Calculated properties

an extra W atom in amorphous Hf41Si11N48, relaxed from the largest voids, mean over sites / PBEsol on r2SCAN geometries (remark: not checked against measurements; a learned potential made the glass) / solution energy (against bulk W) 1.38 eV
wurtzite-type AlN with scandium substituted on 41.7% of the cation sites, (0001) film at -3% biaxial strain, one quasi-random Al28Sc20N48 cell, uniform polarization reversal through the layered hexagonal structure / DFT-LDA / spontaneous polarization (half the charge switched along c) 121.1 μC/cm²
cuprite red copper oxide, point defect Crᵢ / DFT (r2SCAN) (remark: the guest may have taken a host atom's site) / distance from the Cr atom to its nearest neighbour, O (charge +2) 1.92 Å / distance from the Cr atom to its nearest neighbour, O (charge +1) 1.94 Å
gas-phase ion-pair formation e⁻ + GeMe3(OMe) → GeMe2(OMe)⁺ + CH3⁻ + e⁻ / ωB97M-V//ωB97X-D3(BJ) (remark: not checked against measurements) / thermochemical threshold energy at 0 K 9.65 eV
formation of OsH(O)₃(OH) from OsO₄ and H₂ via gas-phase addition / transition-state theory with Eckart tunneling on PBE0-D3(BJ)//ωB97X-D3(BJ) (remark: not checked against measurements; may be far slower at low pressure) / log10 of the rate constant in cm³ molecule⁻¹ s⁻¹ (100 °C, high-pressure limit) -39.2 / log10 of the rate constant in cm³ molecule⁻¹ s⁻¹ (200 °C, high-pressure limit) -34.2 / log10 of the rate constant in cm³ molecule⁻¹ s⁻¹ (300 °C, high-pressure limit) -30.4 / log10 of the rate constant in cm³ molecule⁻¹ s⁻¹ (400 °C, high-pressure limit) -27.6
loss of one H atom from adsorbed CH₂CHCH₂ to the surface, forming CH₂CHCH* and H*, on Si-terminated CoSi₂(111) / r2SCAN+rVV10//rev-vdW-DF2 (remark: the same calculation in rev-vdW-DF2 missed its lab check; the barrier may be too low, as DFT didn't follow the whole path) / activation barrier from the adsorbed reactant 1.02 eV
Ne + Zr system (two neutral atoms in free space), lowest electronic state found, relative to the separate atoms / scalar-relativistic MP2 (remark: not checked against measurements; less sure, as one determinant describes the pair poorly) / interaction energy (0.9 Å apart) 102.1 eV / interaction energy (1 Å apart) 66.93 eV
H interstitial in an amorphous In-Zn mixed oxide (In:Zn = 1:5 by moles of metal), charge +1, as a hydroxyl whose O is bonded to Zn at 1.99 Å, Zn at 2.03 Å, Zn at 2.15 Å, with the next O 2.48 Å from H / DFT (r2SCAN) (remark: a learned potential made the glass; this method's wavenumbers just missed their lab check) / harmonic O-H stretch wavenumber 3713 cm-1 / O-H bond length 0.967 Å / Bader charge of H 0.53 e
cubic aluminium arsenide [F-43m, #216], Si_Al at the (110) APB, after sliding sideways from the ideal structure, charge +1 / DFT (r2SCAN) / distance from Si to its nearest atom (on the site nearest the fault plane) 2.393 Å / distance from Si to its nearest atom (far from the fault) 2.388 Å
wet-etch step in which aqueous F⁻ breaks the Si-C bond of the SiC or SiCO model cluster Si(OH)₂F-CH₂SiH₃, 3 further explicit waters, etchant at 1 mol/L, associative path / LC-ωPBE-D3(BJ)/SMD//B3LYP-D4 (remark: this method missed its lab check; the change with temperature is unreliable) / log10 of the Eyring rate per bond in s⁻¹ (80 °C, 1 mol/L of etchant) -12.9
gas-phase elimination of an atomic hydrogen anion from SiH₂Br⁻ to leave SiHBr / ωB97M-V//ωB97X-D3(BJ) (remark: not checked against measurements) / dissociation energy at 0 K 3.68 eV
bond scission of adsorbed CH₃NCH₂O that gives CH₃NCHO* and H* on copper (111) / rev-vdW-DF2 / C-H distance in the transition state (breaking bond) 1.42 Å / magnitude of the transition state's imaginary frequency (rigid slab) 836 cm-1 / net Bader charge on the adsorbate in the transition state -0.85 e / zero-point correction to the forward barrier -0.17 eV
H/Si(111) (1 ML, one H on each top Si), surface Si atom (bonded to 3 Si, and to F of the adsorbate; 0.1 Å below the adsorbate-free surface's top heavy atom) beside reacted XeF2 (split into Xe (with no bond to the surface), F (on Si) and HF (with H from the slab, with no bond to the surface)), coverage 0.87 per nm² / r2SCAN ΔSCF on r2SCAN+rVV10 geometries (remark: its lab check passed, but had no case like this; other products may be lower) / core-level Si 2p3/2 binding energy (from the vacuum level of the adsorbate-free surface, calibrated to one measured line) 105.21 eV / core-level Si 2p3/2 binding-energy shift (relative to the substrate's own line) 1.22 eV / initial-state part of the Si 2p3/2 shift (relative to the substrate's own line) 0.86 eV / final-state (screening) part of the Si 2p3/2 shift (relative to the substrate's own line) 0.36 eV
amorphous In-Ga mixed oxide with a molar In-to-Ga ratio of 3:1, In atom (bonded to 6 O; 3.91 Å from the defect) at an O vacancy (charge 0; the missing O was bonded to 2 In and 2 Ga; nearest metals Ga at 1.8 Å, In at 1.9 Å, Ga at 2.2 Å, In at 2.7 Å and Ga at 3.3 Å) / LAK on r2SCAN geometries (remark: such values missed their lab check, which had only other elements; a learned potential made the glass; it may ionize in a larger cell) / quadrupole coupling C_Q of ¹¹⁵In 318 MHz
amorphous In-Ga-Zn oxide (In:Ga:Zn = 5:1:3), O atom (bonded to 2 In, 1 Ga and 1 Zn at 1.90 to 2.30 Å), defect-free, quenched sample 3 / DFT (r2SCAN) (remark: such values missed their lab check; a learned potential made the glass) / quadrupole coupling C_Q of ¹⁷O 2.07 MHz / field-gradient asymmetry η 0.79
a-In–Ga–Zn–O with cation ratio In:Ga:Zn = 3:1:1, Ga atom (bonded to 5 O; 3.81 Å from the defect) at an O vacancy holding one H (charge -1; as H on metal; the missing O was bonded to 2 In and 2 Zn; nearest metals Ga at 1.6 Å, In at 1.6 Å, Zn at 2.1 Å, Ga at 3.2 Å and Zn at 3.4 Å) / HSE06 on r2SCAN geometries (remark: such values missed their lab check; a learned potential made the glass; it may ionize in a larger cell; metals trap two of the electrons, and in HSE06 such forms are almost never as stable as charge +1) / quadrupole coupling C_Q of ⁷¹Ga 13.5 MHz
bare W(110), reaction FC6H4NH2 → C6H5FN* + H* (by N-H scission), 1.13 nm² cell / r2SCAN+rVV10 (remark: this method missed its lab check on barriers) / activation barrier (from the adsorbed state) 0.91 eV / transition-state energy (relative to the separated reactants) -2.63 eV
gas-phase reaction Mg(acac)2(OMe2) → Mg(acac)2 + Me2O, acac: acetylacetonato / a collision-limit estimate on ωB97M(2)//PBE0-D3(BJ) (remark: not checked against measurements) / log10 of an upper bound on the high-pressure rate constant in s⁻¹ (200 °C) 12.5
acid dissociation C₂H₆NO₂⁺ ⇌ C₂H₅NO₂ + H⁺ in water, ligand, in any protonation state: glycinate / ωB97M-V/C-PCM//B3LYP-D4 with no outer waters and a literature proton hydration energy (remark: the same calculation in ωB97M-V/SMD missed its lab check) / pKa at 25 °C 2.0
Ti + As system (two neutral atoms in free space), lowest electronic state found, relative to the separate atoms / scalar-relativistic r2SCAN (remark: not checked against measurements; r2SCAN's free Ti atom has a configuration that isn't the lowest in CCSD(T)) / interaction energy (1.5 Å apart) 10.21 eV / interaction energy (1.6 Å apart) 5.635 eV / interaction energy (1.8 Å apart) 0.163 eV / interaction energy (2 Å apart) -1.971 eV
cubic germanium [Fd-3m, #227], substitutional As solute on the Ge site at a coherent (111) twin boundary, charge +1, relative to its site in the bulk / HSE06 on r2SCAN geometries (VASP) (remark: not checked against measurements) / site energy (1.2 Å from the fault's middle, in hexagonal stacking) -0.026 eV / site energy (2.1 Å from the fault's middle, in cubic stacking) -0.013 eV
the gas-phase dissociative electron attachment e⁻ + InMe3(SMe2) → InMe2(SMe2) + CH3⁻ / B2GP-PLYP-D3(BJ)//ωB97X-D3(BJ) (remark: not checked against measurements) / thermochemical threshold energy at 0 K 2.81 eV
Ne + Ag system (two neutral atoms in free space), lowest electronic state found, relative to the separate atoms / scalar-relativistic LDA (remark: not checked against measurements) / interaction energy (1.8 Å apart) 1.937 eV / interaction energy (2 Å apart) 0.775 eV / interaction energy (2.2 Å apart) 0.292 eV / interaction energy (2.4 Å apart) 0.089 eV / interaction energy (2.6 Å apart) 0.005 eV / interaction energy (2.8 Å apart) -0.026 eV
InGaZnO₄ (amorphous, quench rate = 270 K/ps), O atom (bonded to 3 Ga; 2.19 Å from the defect) at an O vacancy holding two H (charge +2; as one H on metal and a hydroxyl; the missing O was bonded to 2 In and 2 Ga; nearest metals Ga at 1.8 Å, In at 2.0 Å, Ga at 2.4 Å, In at 2.6 Å and In at 3.7 Å) / DFT (r2SCAN) (remark: such values missed their lab check; a learned potential made the glass) / quadrupole coupling C_Q of ¹⁷O 5.77 MHz / field-gradient asymmetry η 0.34